Simulation summary

r2SCAN gives a Cu3PSe3S(010) slab in Cm (terminated by CuPSeS over CuSe and, on the other side, terminated by CuSe over CuSe) an average surface formation energy of 0.36 J/m^2 and a mean surface stress (fxx + fyy)/2 (tension positive) of 1.2 N/m. r2SCAN gives a self-trapped hole in Ba2GaNbO6 in Fm-3m a trapping energy E_trap of 0.32 eV, an Et − Ev of 1.19 eV, a lattice deformation energy of 0.87 eV and a hopping activation energy Ea of 0.05 eV.